the gas-phase reaction [GaMe2(OtBu)]2 → 2 GaMe2(OtBu) was studied in PBE0-D3(BJ) (remark: not checked against measurements), where its enthalpy change of dissociation at 298 K equals 194.5 kJ/mol and its reaction entropy at 298 K and 1 bar equals 237 J/(mol K).
gaseous Al(OH)3 (name: trihydroxoaluminium) was studied in PBE0-D3(BJ)//ωB97X-D3(BJ) (remark: not checked against measurements), where its IE_v equals 11.38 eV and its adiabatic ionization energy (AIE) equals 10.70 eV.
Within DFT-r2SCAN, a single Ta self-diffusion hop by the vacancy mechanism in tantalum disilicide (P6222) (jump vector (0.5, 0, -0.33) in fractional coordinates, jump length 3.24 Å) (remark: not checked against measurements) is found to have a forward hop barrier of 5.62 eV.
Within DFT-r2SCAN, a three-coordinated Si dangling-bond site (all three neighbours O) near the interface of SiO2 on a Si(001) substrate, interface model 3 (3.6 Å into the amorphous SiO2 from interface 2, total charge 0, reaction: Si• + HCl → Si-Cl + H) (remark: one path at one site in one model; the released atom ends up bonded, not free; not checked against measurements) is found to have an EIS relative to neutral DB + HCl(g) of -0.27 eV, a TS energy referenced to the separated reactants, neutral dangling bond and gas-phase HCl of 0.13 eV and a ΔE of reaction, isolated reactants to isolated products of -0.43 eV.
acetic acid adsorbed on TiN(111), with a full layer of O in the places of the next N, and H on one O in three (coverage 1.08 per nm², intact) was studied in r2SCAN+rVV10 (remark: an idealized termination), where its surface distortion energy equals 0.10 eV, its E_def(adsorbate) equals 0.10 eV, its interaction energy of the deformed adsorbate and surface equals -1.17 eV and its ΔEc,nl on adsorption (nonlocal dispersion term) equals -0.23 eV.
atomic O adsorbed on fluorinated anatase TiO2(101), with 5.2 terminal F and 5.2 bridging F per nm² (adsorbate loading of 0.86 per nm²) was studied in r2SCAN+rVV10, where its sum of the net atomic Bader charges over the adsorbate equals -0.57 e, its vacuum-level change caused by the adsorbate equals -0.03 eV and its absolute Hirshfeld spin moment of the adsorbate equals 0.00 μ_B.
Within rev-vdW-DF2, the reaction MoCl4* → MoCl3* + Cl* on Mo(110) precovered with 10.7 H per nm² (1.12 nm² cell) (remark: this method missed its lab check on clean surfaces' barriers; it may split as it lands) is found to have an ETS − EIS, with the adsorbed reactant as initial state of 0.24 eV.
Within transition-state theory on optB88-vdW//r2SCAN+rVV10, the reaction [C2H3O2]* + Ru(tmm)(CO)3 → [C2H3O2]Ru(tmm)(CO)2* + CO (Ru(tmm)(CO)3 = tricarbonyl(trimethylenemethane)ruthenium) at a full inhibitor layer of acetic acid (bound by AcOH + OH* → C2H3O2* + H2O; 6.7 per nm²), less one molecule per cell, on amorphous HfO2 with 6.7 OH per 100 Å² of surface (lateral cell area 1.19 nm², under 10 Pa of gas) (remark: not checked against measurements; an unconfirmed saddle; one patch of a glass that a learned potential made; with estimated vibrations) is found to have an Arrhenius Ea of the reaction from the adsorbed state at 250 °C of 1.68 eV, a log k (base 10, k in s⁻¹) for the surface reaction from the adsorbed state at 250 °C of -3.0, a log10 of the reverse rate constant in s⁻¹ at 250 °C of 5.9 and a log10 of the reaction probability per surface collision at 250 °C of -15.0.
Si-doped polar orthorhombic (Pca2_1) ZrO2 with Si on 6.25% of the cation sites and uncompensated vacancies on 1.56% of the O sites (zero stress, single Zr30Si2O63 SQS cell, homogeneous polarization switching with polar and spacer layers interchanged) was studied in DFT-PBEsol (remark: the same calculation in r2SCAN+rVV10 missed its lab check; real films switch at far lower fields), where its intrinsic coercive field for forward switching, from the steepest slope of the energy path equals 15.3 MV/cm and its intrinsic coercive field from max. dE/dP along the path, backward switching equals 5.1 MV/cm.
Within r2SCAN ΔSCF on r2SCAN+rVV10 geometries, a surface Ir atom (bonded to 9 Ir, and to Cl of the adsorbate; level with the adsorbate-free surface's top heavy atom; one of 6 alike) beside the adsorbed product of the step MoO2Cl* → MoO2* + Cl* (earlier: MoO2Cl2 dissociates at its bond to Cl) on bare Ir(111) surface (coverage = 0.98/nm2) (remark: its lab check passed, but had no case like this; the product may have lower forms) is found to have a BE(Ir 4f7/2) relative to the Fermi edge with single-line experimental calibration of 60.49 eV, a ΔEB(Ir 4f7/2) relative to the substrate line of -0.32 eV, an initial-state term of ΔEB(Ir 4f7/2) relative to the substrate line of -0.33 eV and a final-state contribution to the Ir 4f7/2 core-level shift relative to the substrate peak of 0.01 eV.
Within rev-vdW-DF2, Zn in place of one Ni atom in the top plane of the ferromagnetic Ni(111) surface is found to have a height h of Zn above the top atoms of the bare surface of 0.25 Å, an off-center displacement of Zn of 0.25 Å, a Zn–Ni nearest-neighbour distance of 2.50 Å, a Bader charge of the zinc atom of 0.23 e, a change in the slab's magnetic moment of -1.5 μB and a largest shift in a host atom's position of 0.02 Å.
Within LAK + Boltzmann transport with a constant relaxation time, gallium (Cmcm) (r2SCAN-optimized geometry with lattice parameters a < c < b) (remark: the same calculation in r2SCAN missed its lab check on Hall coefficients for a constant mean free path; the lattice has imaginary phonons at 295 K in one or more functionals; the mean Hall coefficient's sign depends on the scattering that is assumed) is found to have an ordinary Hall effect (OHE) coefficient in a weak a-axis magnetic field at 295 K (negative for electrons) of 0.077 ×10⁻¹⁰ m³/C, an ordinary low-field Hall coefficient RH for B ∥ b at 295 K (negative for electrons) of 0.301 ×10⁻¹⁰ m³/C, a low-field ordinary RH (295 K, H ∥ c) of 0.133 ×10⁻¹⁰ m³/C and a direction-averaged initial slope dρ_H/dB of the ordinary Hall resistivity at 295 K (negative if electron-like) of 0.170 ×10⁻¹⁰ m³/C.
A substitutional C impurity at the O site paired with a substitutional N impurity at the O site (CO–NO) in sapphire (aluminum oxide) (charge +2, spin 1/2, about C1 symmetry, nucleus: Al with 5 O at 1.84 to 1.99 Å and 1 C at 2.15 Å, 2.15 Å from the atom with the most spin) was studied in DD-PBE0 on HSE06 geometries (remark: the isotropic part lacks core polarization), where its a_iso(²⁷Al) equals 31.1 MHz and its b(²⁷Al) = (A∥ − A_iso)/2 equals 6.59 MHz.
Within ωB97X-D3(BJ), gaseous AlH2(OSiH3)⁺ (doublet, cation of: dihydrido(siloxo)aluminium) is found to have a min. Al-H distance (centre to ligand) of 1.547 Å, a longest center-to-ligand Al–H distance of 1.720 Å, a distance between the aluminum and oxygen atoms of 1.666 Å, a H-Al-H bond angle of 136 deg, a minimum bond angle θ(H–Al–O) of 75 deg and a maximum H-Al-O angle of 149 deg.
acetic acid adsorbed on bare α-MoO3(010) (coverage 0.77 per nm², intact) was studied in r2SCAN+rVV10, where its adsorption energy (negative if bound) equals -0.56 eV.
Within DFT-r2SCAN, a Ga atom (bonded to 4 O; 3.42 Å from the defect) at interstitial H (charge +1; as a hydroxyl; nearest metals In at 2.4 Å, Ga at 2.5 Å, In at 2.6 Å, Ga at 3.0 Å and Ga at 3.4 Å) in a-InGaO (In:Ga = 1:5) (remark: such values missed their lab check; a learned potential made the glass) is found to have a gallium-71 quadrupolar coupling C_Q of 16.0 MHz and a quadrupole asymmetry parameter η of 0.85.
the gas-phase dissociative electron attachment e⁻ + Si(iBu)F3 → SiF3⁻ + iBu was studied in ωB97M-V//ωB97X-D3(BJ) (remark: not checked against measurements), where its thermodynamic threshold energy at 0 K equals 1.75 eV.
the gas-phase reaction C2H4 → CH2CH + H was studied in ωB97M-V//PBE0-D3(BJ), where its heat of reaction, ΔH, at 298 K equals 462.2 kJ/mol.
A substitutional vanadium impurity at the In site in indium gallium zinc oxide (R3m) (ordered host, defect in charge state +2) was studied in DFT-PBEsol (remark: its small supercell probably lowers the symmetry), where its V–O distance (6th nearest O atom) equals 2.15 Å and its k_stretch(V–O) for the 6th nearest O equals -1.8 eV/Å².
O loss from CH3O* to give CH3* and O* on Si-terminated C49-TiSi2(021) (a axis shortest, b axis longest) was studied in rev-vdW-DF2 (remark: not checked against measurements), where its surface reaction energy ΔE, each adsorbate in its own cell equals -1.18 eV.
Ca2MgPt2 (Immm) (relaxed using the r2SCAN functional, a the shortest axis and c the longest) was studied in r2SCAN+SOC + Boltzmann transport with a constant mean free path (remark: not checked against measurements), where its transverse ordinary magnetoresistance Δρ/ρ0 (three-axis mean, B × mean free path = 100 T·nm) equals 0.82 %, its transverse ordinary magnetoresistance Δρ/ρ0 (three-axis mean, B × mean free path = 1000 T·nm) equals 28 %, its longitudinal orbital magnetoresistance Δρ/ρ at Bℓ = 100 T nm, averaged over three axes equals 0.27 % and its longitudinal orbital magnetoresistance Δρ/ρ at Bℓ = 1000 T nm, averaged over three axes equals 8.0 %.
Interstitial Cu (Cu_i) diffusion in Ta4N3 (I4/mmm) (ordered phase of the alloy) was studied in DFT-r2SCAN, where its Bader charge on Cu at the saddle point equals -0.85 e, its Cu magnetic moment at the saddle point equals 0.0 μ_B, its relaxation volume ΔV_rel at the transition state equals 15.7 Å^3, its shortest Cu-Ta interatomic distance at the saddle point equals 2.16 Å and its shortest Cu-N interatomic distance at the saddle point equals 2.72 Å.
Within transition-state theory on RPBE with PBEsol's prefactor, a lone Cu ad-atom on Rh(111) (remark: the same calculation in r2SCAN+rVV10 missed its lab check on barriers) is found to have a jump rate per path along the easiest diffusion direction at 25 °C of 3.9e+10 s⁻¹ and a jump rate per path along the easiest diffusion direction at 100 °C of 8.6e+10 s⁻¹.
Within B2GP-PLYP-D3(BJ)//ωB97X-D3(BJ), the gas-phase dissociative ionization e⁻ + GaH2(OSiMe3) → GaH(OSiMe3) + H⁺ + 2 e⁻ (remark: not checked against measurements) is found to have a thermodynamic threshold energy at 0 K of 16.84 eV.